{"formula": "baddeleyite-type hafnia", "case": "Sc_Hf–Nb_Hf complex, charge 0, atom: O with 1 Nb at 1.88 Å, 1 Sc at 2.16 Å and 1 Hf at 2.19 Å, 1.9 Å from the defect", "xc": "PBEsol ΔSCF on r2SCAN geometries", "remark": "such values missed their lab check", "O 1s XPS chemical shift vs. the equivalent site in the defect-free crystal [eV]": 0.31, "O 1s XPS chemical shift vs. the mean of all oxygen sites in the defect-free crystal [eV]": 0.07}
{"formula": "bulk PbF₂ crystal", "sg": "Fm-3m", "case": "etch reaction PbF2(s) + 2 H2(g) → PbH2(g) + 2 HF(g)", "xc": "r2SCAN+rVV10", "energy of the overall reaction per atom removed [eV]": 4.76}
{"formula": "the gas-phase ligand exchange B(CH3)3 + Si(CH3)3(N(CH3)2) → B(CH3)2(N(CH3)2) + Si(CH3)4", "xc": "CCSD(T)//ωB97X-D3(BJ)", "remark": "not checked against measurements", "molar reaction enthalpy Δ_rH at T = 298 K [kJ mol⁻¹]": -76.1}
{"formula": "hydroxylated hexagonal La₂O₃(0001) surface with 10.0 OH/nm²", "case": "reaction O-H* + O-Ta(NtBu)(NEt2)2* → (O)2Ta(NtBu)(NEt2)* + HNEt2 (later ligand exchange; following O-H* + Ta(NtBu)(NEt2)3 → O-Ta(NtBu)(NEt2)2* + HNEt2; the grafted Ta is bonded to one O and one OH of the surface), 1.20 nm² slab cell", "xc": "rev-vdW-DF2//r2SCAN+rVV10", "remark": "r2SCAN+rVV10 missed its lab check on barriers; may be largely strain; other bonds change too; the path ends above the lowest product, and the step's own rise may be far lower", "overall activation energy, largest rise from any state to a later one, with desorption included [eV]": 1.01}
{"formula": "a-InGaO (In:Ga = 1:5)", "case": "O atom (bonded to 1 In and 2 Ga at 1.86 to 2.22 Å), defect-free quenched configuration #6", "xc": "HSE06 on r2SCAN geometries", "remark": "such values missed their lab check; a learned potential made the glass", "¹⁷O quadrupolar coupling constant C_Q [MHz]": 5.01}
{"formula": "vitreous InGaZnO₄", "case": "reaction Zn-O + H2S → Zn-SH + H-O of one molecule with one Zn-O bond, averaged over 3 representative bonds", "xc": "PBE0-D3(BJ) on r2SCAN+rVV10 geometries", "remark": "the same calculation in r2SCAN+rVV10 missed its lab check on reaction energies; a learned potential made the glass; the search is unsure in glasses with a metal; many such bonds gave no path; at some sites it includes a lasting rearrangement of the glass", "Δ_rE relative to the infinitely separated molecule and glass, negative if exoergic [eV]": 1.42}
{"formula": "Cl on O's site in amorphous In-Ga-Zn oxide (In:Ga:Zn = 3:2:1)", "xc": "HSE06", "remark": "a learned potential made the glass; not checked against measurements; some of the neutral vacancies are shallow in r2SCAN, and may ionise in a larger cell", "standard deviation over sites of the Fermi level, counted upwards from the conduction band minimum, at which the ion takes two electrons and parts into a neutral O vacancy and a distant ion (charge +1) [eV]": 0.30}
{"formula": "Si–Si bond rupture in aqueous medium with F⁻ as the etching species (silicon represented by the cluster SiF₃–SiH₂F)", "case": "3 added explicit waters, c(etchant) = 1 mol/L, along the associative path", "xc": "r2SCAN-D4/SMD//B3LYP-D4", "remark": "this method missed its lab check; no saddle was found, so a constrained structure stands in for it", "G(TS1) − G(separated reactants) for Si–F formation at 25 °C [kJ mol⁻¹]": 26.7, "ΔG_TS3 relative to the separated reactants, Si-Si cleavage, 25 °C [kJ mol⁻¹]": 35.0}
{"formula": "bare Al(111)", "case": "O atom (bonded to N, and to Al of the surface) of intact adsorbed N2O, coverage 0.91 per nm²", "xc": "RPBE ΔSCF on r2SCAN+rVV10 geometries", "remark": "its lab check passed, but had no case like this; at best metastable, as a reacted form is lower", "O 1s binding energy (referenced to the Fermi level, calibrated to one measured line) [eV]": 531.13}
{"formula": "3C-gallium phosphide", "case": "Cd_Ga–Cd_Ga complex, charge -1, spin 1/2, about C2v symmetry, nucleus: P with 4 Ga at 2.35 to 2.36 Å, 3.74 Å from the atom with the most spin, mean of 4 alike", "xc": "r2SCAN on HSE06 geometries", "remark": "the isotropic part lacks core polarization", "isotropic hfcc a(³¹P) [MHz]": 11.8, "³¹P anisotropic hyperfine coupling constant b (A∥ = a + 2b) [MHz]": 7.79}
{"formula": "amorphous Al2O3 on monolayer WSe2", "case": "O atom (bonded to 2 H at 1.00 to 1.01 Å and 1 Al at 1.99 Å; 2.3 Å from the defect's centre; 1.0 Å into the amorphous Al2O3 from the interface) at an O dangling bond (backed by one Al) (charge -1; 1.4 Å into the amorphous Al2O3 from the interface) in a stack", "xc": "HSE06 ΔSCF on HSE06+D3(BJ) geometries", "remark": "atoms' shifts narrowly missed their lab check; one small model of the interface; includes a wider rearrangement of the stack; a bond of the stack has broken", "ΔBE (O 1s, same atom, with defect minus without) [eV]": 0.86}
{"formula": "a-GaZnO (Ga:Zn = 1:2)", "case": "Ga atom (with a share of the trapped electrons; neighbours O at 1.94, 1.94 and 2.02 Å; nearest metal Zn at 2.43 Å; 1.6 Å from the defect) at an O vacancy holding one H (charge -1; as H on metal; the missing O was bonded to 1 Ga and 2 Zn; nearest metals Zn at 1.5 Å, Ga at 1.6 Å, Zn at 1.9 Å, Ga at 3.2 Å and Zn at 3.2 Å)", "xc": "r2SCAN", "remark": "a learned potential made the glass; metals trap two of the electrons, and in HSE06 such forms are almost never as stable as charge +1", "excess s-electron population in the atomic sphere over that of the same atom in the absence of the defect": 0.16}
{"formula": "gas-phase silylation MoH2(EtCp)2 + SiH4 → MoH(EtCp)2(SiH3) + H2", "xc": "transition-state theory with Eckart tunneling on PW6B95-D3(BJ)//ωB97X-D3(BJ)", "remark": "not checked against measurements", "log₁₀[k_∞(100 °C)/(cm³ molec⁻¹ s⁻¹)]": -39.6, "log₁₀[k_∞(200 °C)/(cm³ molec⁻¹ s⁻¹)]": -34.2, "log₁₀[k_∞(300 °C)/(cm³ molec⁻¹ s⁻¹)]": -30.7, "log₁₀[k_∞(400 °C)/(cm³ molec⁻¹ s⁻¹)]": -28.2}
{"formula": "HfO2/SiO2 on Si0.75Ge0.25(001) strained to Si", "case": "Ge atom (bonded to 3 Si at 2.38 to 2.48 Å; 2.2 Å from the defect's centre; 3.2 Å into the Si0.75Ge0.25 from the Si0.75Ge0.25/SiO2 interface at the channel's upper face) at a Si vacancy (charge -1; spin moment 1 μB; 1.7 Å into the Si0.75Ge0.25 from the Si0.75Ge0.25/SiO2 interface at the channel's upper face) in a stack", "xc": "PBEsol ΔSCF on HSE06 geometries", "remark": "atoms' shifts narrowly missed their lab check; one small model of the interface; the alloy is an ordered stand-in; the mean of any spin-split line; atoms move off their sites", "ΔBE (Ge 2p, same atom, with defect minus without) [eV]": -0.86}
{"formula": "otherwise H-terminated Si(110)", "case": "reaction C2H4(g) → C2H4* (addition to dangling bonds; one C atom bonds to each site) at two top atoms that face each other across a trough (bare Si and bare Si), 1.25 nm² slab cell", "xc": "transition-state theory on rev-vdW-DF2//r2SCAN+rVV10", "remark": "r2SCAN+rVV10 missed its lab check on barriers; the saddle may be that of another motion", "log10 of the number of barrier crossings per second per free site from the gas at 1 Torr, 400 °C": 3.3, "log10 of the number of barrier crossings per second per free site from the gas at 1 Torr, 600 °C": 3.1, "log10 of the number of barrier crossings per second per free site from the gas at 1 Torr, 800 °C": 3.0, "log10 of the number of barrier crossings per second per free site from the gas at 1 Torr, 1000 °C": 3.0, "log10(k/s⁻¹) from the adsorbed state at 400 °C": 9.5, "log10(k/s⁻¹) from the adsorbed state at 600 °C": 10.1}
{"formula": "bare rutile SnO2(110)", "case": "ordered monolayer of the carboxylic acid C9H18O2 (R-COOH → RCOO* + H*, R = octyl, H* on a surface anion), 4.66 molecules per nm², 2 per cell", "xc": "optB88-vdW on rev-vdW-DF2 geometries", "remark": "not checked against measurements; sensitive to the slab's thickness; not every molecule is bonded to the surface; protons moved, so the layer isn't quite the equation's product", "reaction energy per molecule relative to the uncoated surface and gas-phase molecules (negative = favorable) [eV]": -2.77}